Computed values

* ordered Sr0.75Ca0.25O (Cmmm), vacancy on the oxygen sublattice (VO), site 4i at 0 0.26 0: HSE06 (remark: further charges may be stable) (2+/+) thermodynamic transition level above the valence band edge 2.31 eV, (2+/+) thermodynamic transition level below the conduction band edge 2.50 eV, (+/0) thermodynamic transition level above the valence band edge 3.92 eV, (+/0) thermodynamic transition level below the conduction band edge 0.90 eV
* ordered Mg0.25Zn0.75Se (I-42m), lithium on the zinc site (LiZn), site 4d at 0 0.5 0.25: HSE06 (remark: further charges may be stable) (+/-) thermodynamic transition level above the valence band edge 0.07 eV, (+/-) thermodynamic transition level below the conduction band edge 2.61 eV
* Nb9O21(PO4) (I-4), interstitial O: DD-RSH-CAM (remark: By its imaginary polar vibration the perfect crystal would distort at 0 K, and these numbers are for the undistorted form) (2+/+) thermodynamic transition level above the valence band edge 0.98 eV, (2+/+) thermodynamic transition level below the conduction band edge 3.80 eV, (+/0) thermodynamic transition level above the valence band edge 2.47 eV, (+/0) thermodynamic transition level below the conduction band edge 2.32 eV, (0/2-) thermodynamic transition level above the valence band edge 3.28 eV, (0/2-) thermodynamic transition level below the conduction band edge 1.51 eV
* Sr4Nb2O9 (P6_3/m), lithium on the strontium site (LiSr), site 4f at 1/3 2/3 0.14: r²SCAN with HSE06 band edges (remark: further charges may be stable) (+/-) thermodynamic transition level above the valence band edge 1.17 eV, (+/-) thermodynamic transition level below the conduction band edge 4.25 eV